DFT results

At the GGA-PBEsol level, Cu2ZnZrSe4 in I-4 shows a CBM effective mass of 0.56 mₑ.
At the DFT-LDA level, Bi3O4I in P4/mmm shows a CBM effective mass of 0.20 mₑ.
At the TASK level, Ga2AlPSb2 in Imm2 shows a CBM effective mass of 0.28 mₑ.
According to GGA-PBEsol, CaMg3Si2 in Pn-3m (remark: doubtful: the gap is so narrow that the bands may be inverted) has a CBM effective mass of 0.19 mₑ.
At the r2SCAN meta-GGA level, Mg2ZnPb3Se3Te3 in P31m shows a CBM effective mass of 0.21 mₑ.
According to r2SCAN meta-GGA, Sr2PtO4 in Cmmm has a CBM effective mass of 1.63 mₑ.
According to r2SCAN meta-GGA, Al2BP2As in P3m1 has a CBM effective mass of 0.35 mₑ.
According to MS-PBEl, Ga2AlB2P5 in Cm has a CBM effective mass of 0.37 mₑ.
According to SOGGA11, MgAl2SnO6 in P-3m1 has a CBM effective mass of 0.56 mₑ.
According to SG4, BeMg3S2Se2 in R3m has a CBM effective mass of 0.22 mₑ.
At the AM05 level, Ba3MoO6 in C2/m shows a CBM effective mass of 0.82 mₑ.
At the GGA-PBEsol level, MgZnCdO3 in P1 shows a CBM effective mass of 0.18 mₑ.
According to GGA-PBEsol, Rb2LaBiS4 in P2/m has a CBM effective mass of 0.40 mₑ.
At the GGA-PBEsol level, Cs2KRbAg2Sb2 in Pm shows a CBM effective mass of 0.56 mₑ.
At the r2SCAN+rVV10 level, Pb3SnO6 in R-3 shows a CBM effective mass of 2.20 mₑ.
At the r2SCAN meta-GGA level, pyrochlore Lu2Hf2O7 in Fd-3m shows a CBM effective mass of 0.55 mₑ.